Simulation summary

AgIrZn2 (space group No. 123), 193Ir Mössbauer spectrum / r²SCAN / Ir Mössbauer ΔE_Q: 2.76 mm/s / electric field gradient (EFG) V_zz at iridium nuclei: 17.9 ×10²¹ V/m² / asymmetry parameter of the electric field gradient at Ir: 0.00
Rb3AuH6 (space group I4/mmm), 197Au Mössbauer spectrum / r²SCAN / Au Mössbauer ΔE_Q: 8.71 mm/s / electric field gradient (EFG) V_zz at gold nuclei: 82.2 ×10²¹ V/m² / asymmetry parameter of the electric field gradient at Au: 0.00
Au2S4Sr (space group No. 88), 197Au Mössbauer spectrum / r²SCAN / Au Mössbauer ΔE_Q: 2.63 mm/s / electric field gradient (EFG) V_zz at gold nuclei: 24.5 ×10²¹ V/m² / asymmetry parameter of the electric field gradient at Au: 0.23
Au2La6Ni (space group No. 14), 197Au Mössbauer spectrum / r²SCAN / Au Mössbauer ΔE_Q: 1.78 mm/s / electric field gradient (EFG) V_zz at gold nuclei: 15.9 ×10²¹ V/m² / asymmetry parameter of the electric field gradient at Au: 0.60